DFT results

Within ωB97M-V//ωB97X-D3(BJ), formation of the H⁺ fragment ion from gaseous NHCl⁺ by neutral loss of NCl (remark: not checked against measurements; a ground state's spin is unsure) is found to have an E_diss at 0 K of 6.31 eV.
the gas-phase dissociation ZrCl2(NEt2)⁺ (rearranged) → ZrCl2 + NEt2⁺ (rearranged) was studied in ωB97M-V//ωB97X-D3(BJ) (remark: not checked against measurements), where its E_diss at 0 K equals 2.68 eV.